## wurtzite ZnO with Li on 16.7% of the cation sites and Y on 16.7% of the cation sites, stress-free, one quasi-random Zn32Li8Y8O48 cell, single domain
DFT (PBEsol) results
remark: not checked against measurements
33 component of the piezoelectric stress tensor e: 1.59 C/m2
31 component of the piezoelectric stress tensor e: -0.50 C/m2
15 component of the piezoelectric stress tensor e: -0.40 C/m2
effective piezoelectric stress coefficient e31,f of a clamped film: -1.39 C/m2

## wurtzite-type AlN with lanthanum substituted on 8.33% of the cation sites, (0001) monodomain film, in-plane biaxial strain -3%, a single quasi-random Al44La4N48 configuration
DFT-LDA results
remark: not checked against measurements
33 component of the piezoelectric stress tensor e: 1.17 C/m2
31 component of the piezoelectric stress tensor e: -0.75 C/m2
15 component of the piezoelectric stress tensor e: -0.73 C/m2
effective piezoelectric stress coefficient e31,f of a clamped film: -1.13 C/m2

## Be,O-codoped wurtzite Al0.75Sc0.25N with 2.08% of the cation sites occupied by Be and 2.08% of the anion sites by O, σ = 0, monodomain, single SQS configuration, Al35Sc12BeN47O
r2SCAN+rVV10 results
remark: not checked against measurements
33 component of the piezoelectric stress tensor e: 2.27 C/m2
31 component of the piezoelectric stress tensor e: -0.70 C/m2
15 component of the piezoelectric stress tensor e: -0.25 C/m2
effective piezoelectric stress coefficient e31,f of a clamped film: -1.89 C/m2

## wurtzite-type GaN with scandium substituted on 16.7% of the cation sites, (0001) monodomain film, in-plane biaxial strain -3%, a single quasi-random Ga40Sc8N48 configuration
DFT-LDA results
remark: not checked against measurements
33 component of the piezoelectric stress tensor e: 0.59 C/m2
31 component of the piezoelectric stress tensor e: -0.69 C/m2
15 component of the piezoelectric stress tensor e: -0.49 C/m2
effective piezoelectric stress coefficient e31,f of a clamped film: -0.89 C/m2

## wurtzite-type GaN with yttrium substituted on 16.7% of the cation sites, (0001) monodomain film, in-plane biaxial strain +2%, a single quasi-random Ga40Y8N48 configuration
DFT (r2SCAN) results
remark: not checked against measurements
33 component of the piezoelectric stress tensor e: 1.67 C/m2
31 component of the piezoelectric stress tensor e: -0.39 C/m2
15 component of the piezoelectric stress tensor e: -0.20 C/m2
effective piezoelectric stress coefficient e31,f of a clamped film: -1.05 C/m2

## wurtzite-type AlN with lanthanum substituted on 8.33% of the cation sites, σ = 0, monodomain, single SQS configuration, Al44La4N48
hybrid DFT (HSE06) results
remark: not checked against measurements
33 component of the piezoelectric stress tensor e: 1.52 C/m2
31 component of the piezoelectric stress tensor e: -0.59 C/m2
15 component of the piezoelectric stress tensor e: -0.43 C/m2
effective piezoelectric stress coefficient e31,f of a clamped film: -1.09 C/m2

## wurtzite-type AlN with scandium substituted on 16.7% of the cation sites, (0001) monodomain film, in-plane biaxial strain -2%, a single quasi-random Al40Sc8N48 configuration
DFT (PBEsol) results
remark: not checked against measurements
33 component of the piezoelectric stress tensor e: 1.51 C/m2
31 component of the piezoelectric stress tensor e: -0.77 C/m2
15 component of the piezoelectric stress tensor e: -0.45 C/m2
effective piezoelectric stress coefficient e31,f of a clamped film: -1.38 C/m2

## wurtzite AlN co-doped with Ca (12.5% of cation sites) and Ti (12.5% of cation sites), σ = 0, monodomain, single SQS configuration, Al36Ca6Ti6N48
DFT (r2SCAN) results
remark: not checked against measurements
33 component of the piezoelectric stress tensor e: 1.62 C/m2
31 component of the piezoelectric stress tensor e: -0.51 C/m2
15 component of the piezoelectric stress tensor e: -0.27 C/m2
effective piezoelectric stress coefficient e31,f of a clamped film: -1.19 C/m2

## wurtzite-type GaN with lanthanum substituted on 33.3% of the cation sites, (0001) monodomain film, in-plane biaxial strain -3%, a single quasi-random Ga32La16N48 configuration
DFT (PBEsol) results
remark: not checked against measurements; functionals disagree widely
33 component of the piezoelectric stress tensor e: -0.13 C/m2

## wurtzite AlN with Sc on 8.33% of the cation sites, (0001) film at -3% biaxial strain, one quasi-random Al44Sc4N48 cell, single domain
r2SCAN+rVV10 results
remark: not checked against measurements
33 component of the piezoelectric stress tensor e: 1.11 C/m2
31 component of the piezoelectric stress tensor e: -0.78 C/m2
15 component of the piezoelectric stress tensor e: -0.53 C/m2
effective piezoelectric stress coefficient e31,f of a clamped film: -1.11 C/m2

## polar o-HfO2 co-doped on the cation sublattice with La (3.12%) and Nb (3.12%), unstressed, one Hf30LaNbO64 special quasi-random structure, single-domain, long axis labelled 1, positive 3 along the polarization relative to the fluorite parent phase
DFT-LDA results
remark: not checked against measurements
33 component of the piezoelectric stress tensor e: -1.57 C/m2
31 component of the piezoelectric stress tensor e: -1.43 C/m2
32 component of the piezoelectric stress tensor e: -1.39 C/m2
15 component of the piezoelectric stress tensor e: -0.17 C/m2
24 component of the piezoelectric stress tensor e: 0.75 C/m2

## Pca21-phase Hf0.5Zr0.5O2 doped with 6.25% Al and 6.25% Gd (cation-site basis) and containing 3.12% compensating O vacancies (O-site basis), unstressed, one Hf14Zr14Al2Gd2O62 special quasi-random structure, single-domain, long axis labelled 1, positive 3 along the polarization relative to the fluorite parent phase
DFT (PBEsol) results
remark: not checked against measurements; functionals disagree widely
33 component of the piezoelectric stress tensor e: -1.97 C/m2

## polar orthorhombic (Pca21) ZrO2 with Cr on 18.8% of the cation sites and compensating vacancies on 4.69% of the O sites, stress-free, one quasi-random Zr26Cr6O61 cell, single domain, axis 1 the long one and 3 along the polarization as counted from fluorite
r2SCAN+rVV10 results
remark: not checked against measurements; the polar phase is strongly distorted
33 component of the piezoelectric stress tensor e: -1.71 C/m2
31 component of the piezoelectric stress tensor e: -0.17 C/m2
32 component of the piezoelectric stress tensor e: -0.85 C/m2
15 component of the piezoelectric stress tensor e: -0.03 C/m2
24 component of the piezoelectric stress tensor e: 0.65 C/m2

## wurtzite-type GaN with ytterbium substituted on 4.17% of the cation sites, σ = 0, monodomain, single SQS configuration, Ga46Yb2N48
DFT (r2SCAN) results
remark: not checked against measurements
33 component of the piezoelectric stress tensor e: 0.82 C/m2
31 component of the piezoelectric stress tensor e: -0.43 C/m2
15 component of the piezoelectric stress tensor e: -0.29 C/m2
effective piezoelectric stress coefficient e31,f of a clamped film: -0.65 C/m2

## wurtzite-type ZnO with calcium substituted on 8.33% of the cation sites, (0001) monodomain film, in-plane biaxial strain +2%, a single quasi-random Zn44Ca4O48 configuration
DFT-LDA results
remark: not checked against measurements
33 component of the piezoelectric stress tensor e: 1.84 C/m2
31 component of the piezoelectric stress tensor e: -0.52 C/m2
15 component of the piezoelectric stress tensor e: -0.42 C/m2
effective piezoelectric stress coefficient e31,f of a clamped film: -1.77 C/m2

## Gd-doped polar orthorhombic HfO2 (Pca2₁) with Gd on 6.25% of cation sites and charge-compensating vacancies on 1.56% of O sites, biaxially strained (-1%) (111) film, one Hf30Gd2O63 special quasi-random supercell, monodomain state, direction 1 the long axis and direction 3 the polar axis, with P measured from fluorite
r2SCAN+rVV10 results
remark: not checked against measurements
33 component of the piezoelectric stress tensor e: -1.50 C/m2
31 component of the piezoelectric stress tensor e: -1.17 C/m2
32 component of the piezoelectric stress tensor e: -1.43 C/m2
15 component of the piezoelectric stress tensor e: -0.15 C/m2
24 component of the piezoelectric stress tensor e: 0.64 C/m2

## wurtzite GaN co-doped with Ca (25% of cation sites) and Ti (25% of cation sites), σ = 0, monodomain, single SQS configuration, Ga24Ca12Ti12N48
r2SCAN+rVV10 results
remark: not checked against measurements
33 component of the piezoelectric stress tensor e: 1.52 C/m2
31 component of the piezoelectric stress tensor e: -0.47 C/m2
15 component of the piezoelectric stress tensor e: -0.27 C/m2
effective piezoelectric stress coefficient e31,f of a clamped film: -1.35 C/m2

## wurtzite-type Al0.67Sc0.33N with yttrium substituted on 16.7% of the cation sites, (0001) monodomain film, in-plane biaxial strain 0%, a single quasi-random Al24Sc16Y8N48 configuration
DFT (r2SCAN) results
remark: not checked against measurements
33 component of the piezoelectric stress tensor e: 2.82 C/m2
31 component of the piezoelectric stress tensor e: -0.79 C/m2
15 component of the piezoelectric stress tensor e: -0.23 C/m2
effective piezoelectric stress coefficient e31,f of a clamped film: -2.90 C/m2

## wurtzite GaN with Sc on 50% of the cation sites, with the dopants confined to every second basal plane, stress-free, Ga24Sc24N48 cell, single domain
hybrid DFT (HSE06) results
remark: not checked against measurements
33 component of the piezoelectric stress tensor e: 1.55 C/m2
31 component of the piezoelectric stress tensor e: -0.38 C/m2
15 component of the piezoelectric stress tensor e: -0.28 C/m2
effective piezoelectric stress coefficient e31,f of a clamped film: -1.26 C/m2

## wurtzite GaN co-doped with Ca (33.3% of cation sites) and Ta (16.7% of cation sites), σ = 0, monodomain, single SQS configuration, Ga24Ca16Ta8N48
DFT (PBEsol) results
remark: not checked against measurements; functionals disagree widely
33 component of the piezoelectric stress tensor e: 1.19 C/m2

## Cd-doped polar orthorhombic ZrO2 (Pca2₁) with Cd on 3.12% of cation sites and charge-compensating vacancies on 1.56% of O sites, unstressed, one Zr31CdO63 special quasi-random structure, single-domain, long axis labelled 1, positive 3 along the polarization relative to the fluorite parent phase
r2SCAN+rVV10 results
remark: not checked against measurements
33 component of the piezoelectric stress tensor e: -1.46 C/m2
31 component of the piezoelectric stress tensor e: -1.40 C/m2
32 component of the piezoelectric stress tensor e: -1.84 C/m2
15 component of the piezoelectric stress tensor e: -0.19 C/m2
24 component of the piezoelectric stress tensor e: 0.68 C/m2

## polar orthorhombic Hf0.5Zr0.5O2 (space group 29) with a cation-site Ti fraction of 18.8%, unstressed, one Hf13Zr13Ti6O64 special quasi-random structure, single-domain, long axis labelled 1, positive 3 along the polarization relative to the fluorite parent phase
DFT (r2SCAN) results
remark: not checked against measurements
33 component of the piezoelectric stress tensor e: -2.50 C/m2
31 component of the piezoelectric stress tensor e: -4.68 C/m2
32 component of the piezoelectric stress tensor e: -2.87 C/m2
15 component of the piezoelectric stress tensor e: -0.90 C/m2
24 component of the piezoelectric stress tensor e: 0.49 C/m2

## ZrO2:Ge (polar orthorhombic, Pca2_1) with Ge on 6.25% of cation sites and 1.56% of O sites vacant, the vacancies uncompensated, unstressed, one Zr30Ge2O63 special quasi-random structure, single-domain, long axis labelled 1, positive 3 along the polarization relative to the fluorite parent phase
DFT (r2SCAN) results
remark: not checked against measurements
33 component of the piezoelectric stress tensor e: -1.58 C/m2
31 component of the piezoelectric stress tensor e: -1.90 C/m2
32 component of the piezoelectric stress tensor e: -1.84 C/m2
15 component of the piezoelectric stress tensor e: -0.48 C/m2
24 component of the piezoelectric stress tensor e: 0.81 C/m2

## polar o-HfO2 co-doped on the cation sublattice with Gd (12.5%) and Ta (12.5%), unstressed, one Hf24Gd4Ta4O64 special quasi-random structure, single-domain, long axis labelled 1, positive 3 along the polarization relative to the fluorite parent phase
DFT (r2SCAN) results
remark: not checked against measurements
33 component of the piezoelectric stress tensor e: -1.63 C/m2
31 component of the piezoelectric stress tensor e: -2.37 C/m2
32 component of the piezoelectric stress tensor e: -1.67 C/m2
15 component of the piezoelectric stress tensor e: -0.37 C/m2
24 component of the piezoelectric stress tensor e: 0.71 C/m2